Computed values

Q: What does DFT-PBE give for orthorhombic Ge1 O6 Si2 [C222, #21]?
A: The electron effective mass m* is 0.55 mₑ.

Task: estimate the DFT-PBEsol result for BiScAl2O6 [I-42m] (at 4 GPa).
Answer: electron effective mass m* 0.30 mₑ

Task: estimate the DFT-PBE result for rhombohedral N8 Si3 Zr3 [R3, #146] (uniaxial [0001] strain of +1%, laterally clamped).
Answer: electron effective mass m* 0.95 mₑ

Task: estimate the TASK result for tetragonal Ge1 Sc2 Se2 Te2 [I-4m2, #119] (under biaxial strain of -2.4% in the (001) plane).
Answer: electron effective mass m* 0.46 mₑ

Q: What does DFT-PBEsol give for orthorhombic Ge1 O8 Si2 Sn1 [Immm, #71] (strained +4.5% in shear between [001] and [100])?
A: The electron effective mass m* is 0.30 mₑ.

Q: What does PBE+D3(BJ) give for InGaAlP3 [Cc]?
A: The electron effective mass m* is 0.12 mₑ.

Task: estimate the DFT-PBEsol result for cubic As1 Na3 Se3 [P213, #198].
Answer: electron effective mass m* 1.82 mₑ

Q: What does DFT (LDA) give for monoclinic Se1 Te3 W2 [C2/m, #12] (remark: doubtful)?
A: The electron effective mass m* is 0.43 mₑ.

Task: estimate the DFT-PBEsol result for orthorhombic Hg1 Te4 Zn3 [Amm2, #38] (uniaxially strained by -3% along [010]).
Answer: electron effective mass m* 0.05 mₑ

Task: estimate the AM05 result for TiO2(B) [C2/m] (+1.6% biaxial strain in the (001) plane).
Answer: electron effective mass m* 2.37 mₑ
In experiments on unstrained TiO2 (anatase, I41/amd), the electron mass is 1 m_e (single crystal).

Task: estimate the DFT-PBE result for cubic rubidium trifluorocadmate [Pm-3m, #221].
Answer: electron effective mass m* 0.43 mₑ

Task: estimate the DFT (LDA) result for an atomically thin sheet of moly disulfide.
Answer: electron effective mass m* 0.45 mₑ

Q: What does DFT-PBE give for CuFeZr2O6 [R3] (remark: doubtful: the gap is so narrow that the bands may be inverted)?
A: The electron effective mass m* is 3.32 mₑ.

Task: estimate the r2SCAN+rVV10 result for h-BN [P63/mmc] (+1% uniaxial strain along [1-100]).
Answer: electron effective mass m* 0.54 mₑ

Task: estimate the RPBE result for Mg2Hg3Se5 [Imm2].
Answer: electron effective mass m* 0.07 mₑ

Task: estimate the DFT-PBEsol result for hexagonal Al1 Ga1 O6 Y2 [P-6m2, #187].
Answer: electron effective mass m* 0.44 mₑ